Computed values

HSE06 gives B on C's site next to B on C's site in C (Fd-3m) (charge -1, spin 1/2, about D3d symmetry, nucleus: C with 4 C at 1.53 to 1.54 Å, 3.81 Å from the atom with the most spin, mean of 6 alike) a principal ¹³C hyperfine value (smallest in size) of 3.03 MHz, a principal ¹³C hyperfine value (middle in size) of 3.14 MHz, a principal ¹³C hyperfine value (largest in size) of 5.98 MHz and a core-polarization part of the isotropic ¹³C hyperfine coupling of -0.68 MHz. HSE06 predicts that the As-F pair (As(Si)–F(C)) in 4H-SiC (4H polytype, charge +1, spin 1/2, on the hexagonal site of Si and the quasi-cubic site of C, about C1 symmetry, nucleus: C with 3 Si at 1.87 to 1.89 Å and 1 As at 2.00 Å, 4.96 Å from the atom with the most spin) has a principal ¹³C hyperfine value (smallest in size) of 35.8 MHz, a principal ¹³C hyperfine value (middle in size) of 35.9 MHz, a principal ¹³C hyperfine value (largest in size) of 49.2 MHz and a core-polarization part of the isotropic ¹³C hyperfine coupling of -4.38 MHz.